{"formula": "hydroxylated wurtzite ZnO(0001), with 5.6 bridging OH per nm²", "case": "Cl atom (bonded to Hf) of intact adsorbed HfCl4, coverage 0.92 per nm²", "xc": "r2SCAN ΔSCF on r2SCAN+rVV10 geometries", "remark": "its lab check passed, but had no case like this; the slab has an unscreened polarization field; the slab's own field lowers the top's lines by roughly 0.2 eV against the substrate's; a bond of the surface opens", "core-level Cl 2p3/2 binding energy (from the vacuum level of the adsorbate-free surface, calibrated to one measured line) [eV]": 202.55}
{"formula": "hydroxylated monoclinic ZrO2(-111), with 4.5 bridging OH per nm²", "case": "Cl atom (bonded to Ta, and to Zr of the surface) of intact adsorbed TaCl5, coverage 0.75 per nm²", "xc": "HSE06 ΔSCF on r2SCAN+rVV10 geometries", "remark": "its lab check passed, but had no case like this; a bond of the surface opens", "core-level Cl 2p3/2 binding energy (from the vacuum level of the adsorbate-free surface, calibrated to one measured line) [eV]": 203.45}
{"formula": "bare Pd(111)", "case": "Cl atom (in Cl4W; bonded to W, and to Pd of the surface; one of 3 alike) of the adsorbed product of the step WCl5 → WCl4* + Cl*, coverage 0.95 per nm²", "xc": "RPBE ΔSCF on r2SCAN+rVV10 geometries", "remark": "its lab check passed, but had no case like this; the product may have lower forms", "core-level Cl 2p3/2 binding energy (from the Fermi level, calibrated to one measured line) [eV]": 198.24}
{"formula": "clean, distorted cubic TaN(100) surface", "case": "Cl atom (bonded to Mo) of intact adsorbed MoOCl4, surface coverage 0.65 nm⁻²", "xc": "r2SCAN ΔSCF on r2SCAN+rVV10 geometries", "remark": "its lab check passed, but had no case like this; the thin slab distorts; the surface is metastable, as it has a lower form; partly dissociated, with a bond stretched by over 18%; the slab is probably too thin, so it may be 0.4 eV off; at best metastable, as a reacted form is lower", "core-level Cl 2p3/2 binding energy (from the Fermi level, calibrated to one measured line) [eV]": 197.09}
{"formula": "hydroxylated monoclinic HfO₂ (1̄11) facet with 2.3 terminal OH and 2.3 μ-OH groups per nm²", "case": "Cl atom (bonded to Nb, and to Hf of the surface; Cl-Nb 2.58 Å, Cl-surface Hf 2.81 Å) of intact adsorbed NbCl5, surface coverage 0.76 nm⁻²", "xc": "PBEsol ΔSCF on r2SCAN+rVV10 geometries", "remark": "its lab check passed, but had no case like this; a bond of the surface opens", "core-level Cl 2p3/2 binding energy (from the vacuum level of the adsorbate-free surface, calibrated to one measured line) [eV]": 203.66}
{"formula": "Si₀.₅Ge₀.₅(100)-(2×1) with the dangling bond of every dimer atom saturated by one Cl", "case": "surface Cl atom (bonded to Al of the adsorbate; 2.2 Å above the adsorbate-free surface's top heavy atom) beside reacted AlEt3 (split into C4H10AlCl (with Cl from the slab, with no bond to the surface) and C2H5 (on Si)), surface coverage 0.82 nm⁻²", "xc": "PBEsol ΔSCF on r2SCAN+rVV10 geometries", "remark": "its lab check passed, but had no case like this; one random arrangement of the alloy; other products may be lower", "core-level Cl 2p3/2 binding energy (from the vacuum level of the adsorbate-free surface, calibrated to one measured line) [eV]": 203.64}
{"formula": "bare bixbyite In2O3(111)", "case": "Cl atom (in Cl3Hf; bonded to Hf) of reacted HfCl4 (split into Cl3Hf (on In and O) and Cl (on In)), coverage 0.56 per nm²", "xc": "r2SCAN ΔSCF on r2SCAN+rVV10 geometries", "remark": "its lab check passed, but had no case like this; other products may be lower", "core-level Cl 2p3/2 binding energy (from the vacuum level of the adsorbate-free surface, calibrated to one measured line) [eV]": 203.65}
{"formula": "clean (110) surface of tungsten", "case": "Cl atom (in AlCl2; bonded to Al) of the adsorbed product of the step AlCl3 → AlCl2* + Cl*, surface coverage 0.88 nm⁻²", "xc": "PBEsol ΔSCF on r2SCAN+rVV10 geometries", "remark": "its lab check passed, but had no case like this; the product may have lower forms", "core-level Cl 2p3/2 binding energy (from the Fermi level, calibrated to one measured line) [eV]": 198.45}
{"formula": "α-cristobalite-type SiO₂(101) with a surface OCH₃ concentration of 4.9 × 10¹⁸ m⁻²", "case": "Cl atom (bonded to C of the surface) of reacted BCl3 (split into BCl2 (on O) and CH3Cl (with CH3 from the slab, with no bond to the surface)), surface coverage 0.61 nm⁻²", "xc": "HSE06 ΔSCF on r2SCAN+rVV10 geometries", "remark": "its lab check passed, but had no case like this; other products may be lower", "core-level Cl 2p3/2 binding energy (from the vacuum level of the adsorbate-free surface, calibrated to one measured line) [eV]": 204.66}
{"formula": "bare Co(0001)", "case": "Cl atom (in Cl3Si; bonded to Si) of the adsorbed product of the step SiCl4 → SiCl3* + Cl*, coverage 1.19 per nm²", "xc": "PBEsol ΔSCF on r2SCAN+rVV10 geometries", "remark": "its lab check passed, but had no case like this; the product may have lower forms", "core-level Cl 2p3/2 binding energy (from the Fermi level, calibrated to one measured line) [eV]": 198.89}
{"formula": "fluorinated β-Ga₂O₃(010) (terminal F 2.9 nm⁻², bridging F 8.7 nm⁻²)", "case": "Cl atom (in Cl3Hf; bonded to Hf; one of 2 alike) of reacted HfCl4 (split into Cl3Hf (on F and Ga) and Cl (on Ga)), surface coverage 0.73 nm⁻²", "xc": "HSE06 ΔSCF on r2SCAN+rVV10 geometries", "remark": "its lab check passed, but had no case like this; the surface is metastable, as it has a lower form; other products may be lower", "core-level Cl 2p3/2 binding energy (from the vacuum level of the adsorbate-free surface, calibrated to one measured line) [eV]": 205.14}
{"formula": "amorphous Ta₂O₅ with 4.7 OH groups/nm²", "case": "Cl atom (in Cl3Ta; bonded to Ta; accepting an H bond from O; one of 3 alike) of the adsorbed product of the step O-H* + O-TaCl4* → (O)2TaCl3* + HCl (earlier: TaCl5 binds at O-H and loses Cl as HCl), surface coverage 0.79 nm⁻²", "xc": "PBEsol ΔSCF on r2SCAN+rVV10 geometries", "remark": "its lab check passed, but had no case like this; one small patch, and a learned potential made the glass; the surface is metastable, as it has a lower form; the product may have lower forms", "core-level Cl 2p3/2 binding energy (from the vacuum level of the adsorbate-free surface, calibrated to one measured line) [eV]": 202.61}
{"formula": "bare In0.5Ga0.5As(110)", "case": "Cl atom (in Cl5Si2; bonded to Si; one of 5 alike) of reacted Si2Cl6 (split into Cl5Si2 (on As) and Cl (on Ga)), coverage 0.69 per nm²", "xc": "r2SCAN ΔSCF on r2SCAN+rVV10 geometries", "remark": "its lab check passed, but had no case like this; the alloy is an ordered stand-in; other products may be lower", "core-level Cl 2p3/2 binding energy (from the vacuum level of the adsorbate-free surface, calibrated to one measured line) [eV]": 205.15}
{"formula": "bare TiN(100) surface", "case": "Cl atom (in Cl3Ti; bonded to Ti, and to Ti of the surface; one of 3 alike) of the adsorbed product of the step TiCl4 → TiCl3* + Cl*, surface coverage 0.86 nm⁻²", "xc": "r2SCAN ΔSCF on r2SCAN+rVV10 geometries", "remark": "its lab check passed, but had no case like this; not fully relaxed in its magnetic state; the product may have lower forms", "core-level Cl 2p3/2 binding energy (from the Fermi level, calibrated to one measured line) [eV]": 199.22}
{"formula": "clean (111) surface of platinum", "case": "Cl atom (in Cl3MoO; bonded to Mo) of the adsorbed product of the step MoOCl4 → MoOCl3* + Cl*, surface coverage 0.94 nm⁻²", "xc": "r2SCAN ΔSCF on r2SCAN+rVV10 geometries", "remark": "its lab check passed, but had no case like this; the program warned about the relaxation's electronic state; the product may have lower forms; a charge-transfer final state, so the main line may lie higher", "core-level Cl 2p3/2 binding energy (from the Fermi level, calibrated to one measured line) [eV]": 197.67}
{"formula": "Ir(111)-(2×2)-O (θ = 1/4, fcc sites)", "case": "Cl atom (bonded to Mo, and to Ir of the surface; one of 2 alike) of intact adsorbed MoCl5, surface coverage 0.98 nm⁻²", "xc": "RPBE ΔSCF on r2SCAN+rVV10 geometries", "remark": "its lab check passed, but had no case like this; may be in another magnetic state; at best metastable, as a reacted form is lower; a bond of the surface opens", "core-level Cl 2p3/2 binding energy (from the Fermi level, calibrated to one measured line) [eV]": 197.74}
{"formula": "pristine β-Si₃N₄(0001)", "case": "Cl atom (bonded to Si of the surface) of the adsorbed product of the step SiCl3* → SiCl2* + Cl* (earlier: Si2Cl6 dissociates at its bond to SiCl3; SiCl3 = trichlorosilyl), surface coverage 0.67 nm⁻²", "xc": "HSE06 ΔSCF on r2SCAN+rVV10 geometries", "remark": "its lab check passed, but had no case like this; the surface is metastable, as it has a lower form; the product may have lower forms", "core-level Cl 2p3/2 binding energy (from the vacuum level of the adsorbate-free surface, calibrated to one measured line) [eV]": 204.32}
{"formula": "α-Al₂O₃ with a hydroxylated (11̄02) facet carrying terminal OH at 4.1 nm⁻² and bridged OH at 4.1 nm⁻²", "case": "Cl atom (bonded to Al of the surface; accepting an H bond from O) of reacted HCl (split into Cl (on Al) and H (on O)), surface coverage 0.82 nm⁻²", "xc": "PBEsol ΔSCF on r2SCAN+rVV10 geometries", "remark": "its lab check passed, but had no case like this; other products may be lower", "core-level Cl 2p3/2 binding energy (from the vacuum level of the adsorbate-free surface, calibrated to one measured line) [eV]": 203.46}
{"formula": "(0001)-oriented AlN with three-quarters of a monolayer of fluorine atoms, referenced to the topmost aluminum layer", "case": "Cl atom (bonded to Si, and to Al of the surface) of intact adsorbed SiMe3Cl, surface coverage 1.00 nm⁻²", "xc": "r2SCAN ΔSCF on r2SCAN+rVV10 geometries", "remark": "its lab check passed, but had no case like this; the slab has an unscreened polarization field; the slab's own field lowers the top's lines by roughly 0.55 eV against the substrate's; at best metastable, as a reacted form is lower; a bond of the surface opens", "core-level Cl 2p3/2 binding energy (from the vacuum level of the adsorbate-free surface, calibrated to one measured line) [eV]": 206.65}
{"formula": "clean (111) surface of copper", "case": "Cl atom (bonded to 3 Cu of the surface; one of 2 alike) of the adsorbed product of the step SiH2Cl* → SiH2* + Cl* (earlier: SiH2Cl2 dissociates at its bond to Cl), surface coverage 1.14 nm⁻²", "xc": "PBEsol ΔSCF on r2SCAN+rVV10 geometries", "remark": "its lab check passed, but had no case like this; the product may have lower forms", "core-level Cl 2p3/2 binding energy (from the Fermi level, calibrated to one measured line) [eV]": 198.32}
{"formula": "bare (010) surface of NiSi (space group Pnma, b < a and b < c)", "case": "Cl atom (in Cl3Nb; bonded to Nb, and to Si of the surface; Cl-Nb 2.91 Å, Cl-surface Si 2.13 Å) of reacted NbCl5 (split into Cl3Nb (on Ni and Si), Cl (on Si) and Cl (on Ni and Si)), surface coverage 0.89 nm⁻²", "xc": "PBEsol ΔSCF on r2SCAN+rVV10 geometries", "remark": "its lab check passed, but had no case like this; the thin slab distorts; the surface is metastable, as it has a lower form; other products may be lower", "core-level Cl 2p3/2 binding energy (from the Fermi level, calibrated to one measured line) [eV]": 198.63}
{"formula": "bare Ru(0001)", "case": "Cl atom (in Cl3Si; bonded to Si, and to Ru of the surface; one of 2 alike) of the adsorbed product of the step SiCl4 → SiCl3* + Cl*, coverage 0.99 per nm²", "xc": "RPBE ΔSCF on r2SCAN+rVV10 geometries", "remark": "its lab check passed, but had no case like this; the product may have lower forms", "core-level Cl 2p3/2 binding energy (from the Fermi level, calibrated to one measured line) [eV]": 199.18}
{"formula": "(2×1)-reconstructed bare diamond(100) surface with unbuckled dimers", "case": "Cl atom (bonded to Hf; Cl-Hf 2.31 Å; one of 2 alike) of intact adsorbed HfCl4, surface coverage 0.99 nm⁻²", "xc": "PBEsol ΔSCF on r2SCAN+rVV10 geometries", "remark": "its lab check passed, but had no case like this; a lower magnetic state wasn't used", "core-level Cl 2p3/2 binding energy (from the vacuum level of the adsorbate-free surface, calibrated to one measured line) [eV]": 204.71}
{"formula": "clean (111) surface of rhodium", "case": "Cl atom (in Cl4Ta; bonded to Ta, and to Rh of the surface; one of 3 alike) of the adsorbed product of the step TaCl5 → TaCl4* + Cl*, surface coverage 1.01 nm⁻²", "xc": "RPBE ΔSCF on r2SCAN+rVV10 geometries", "remark": "its lab check passed, but had no case like this; the product may have lower forms", "core-level Cl 2p3/2 binding energy (from the Fermi level, calibrated to one measured line) [eV]": 198.62}